Computed values

WC predicts that the (1 1 0) surface of half-Heusler ScPdSb (F-43m, no. 216) (4.4 Å film) (remark: doubtful: it includes the strain energy of another functional's geometry) has a surface energy γ of 1.34 J m⁻². TPSS gives MgHfB4 (Pmmm, no. 47) an average DOS within approximately ±0.4 eV of the Fermi level of 0.215 states/eV per atom. RPBE predicts that MgCd2HgTe4 (Cm, no. 8) (remark: doubtful: it includes the strain energy of another functional's geometry) has an E_form of -0.45 eV/atom. AM05 predicts that the (11-20) surface of Ti2Pt2GeSi (R3m, no. 160) (10.4 Å film) has a calculated Eg (direct) of 0.151 eV. DFT-LDA gives a substitutional In impurity at the Bi site (In_Bi) in Au4PbBi (I-4m2, no. 119) (under -0.8% of biaxial strain in the (001) plane, 1 in 4) an average DOS within approximately ±0.4 eV of the Fermi level of 0.316 states/eV per atom. PBE+D3(BJ) gives ZrMoTeO8 (P3m1, no. 156) an a-axis length of 5.831 Å, a c of 6.240 Å, a mass density of 4.001 g cm⁻³, a mean nearest-neighbour distance of 1.809 Å and an avg. interlayer spacing of 6.240 Å. DFT (PBE) predicts that FePt4Co2Ni (P-4m2, no. 115) has an average DOS within approximately ±0.4 eV of the Fermi level of 1.089 states/eV per atom, a spin polarization ratio near the Fermi energy of -44.28 %, a maximum local spin moment of 2.927 Bohr magnetons and a mixing energy relative to FePt4Ni3 and FePt4Co3 in the P-4m2 structure of -1.829 meV per atom. PET-OMAD-S (machine-learned potential) predicts that the (100) surface of matlockite-type BaFCl (P4/nmm) (8.9 Å film) has a surface energy γ of 0.42 J m⁻². DFT (PBE) gives a thin film exposing the (001) face of HfNi4As2 (about 8 Å thick (on the ordered crystal's own axes)) an average DOS within approximately ±0.2 eV of the Fermi level of 0.836 states/eV per atom. SevenNet-0+D3(BJ) (machine-learned potential) gives Sc2AlGaO6 (R3) a bulk modulus of 186 GPa. MACE-MPA-0 (machine-learned potential) predicts that Sn2CGe (R3m, no. 160) has a lowest optical phonon frequency at Γ (imaginary shown as negative) of 59.57 cm-1. DFT (PBE) predicts that Zr2BC (R-3m, no. 166) (remark: without LO-TO splitting) has a top zone-centre optical mode of 602 cm-1. PBE+D3(BJ) predicts that Bi2Sb2Se3Te3 (Pm, no. 6) has a bulk modulus of 42 GPa. DFT (PBEsol) gives a 2D slab of WTiSe4 (remark: doubtful) an a-axis length of 3.322 Å. DFT (PBE) gives the (0 0 1) surface of B31 MnP (8.8 Å film) a work function φ of 4.93 eV. DFT (PBE) gives NbMo2SnS8 (P-6m2, no. 187) an average DOS within approximately ±0.4 eV of the Fermi level of 0.243 states/eV per atom.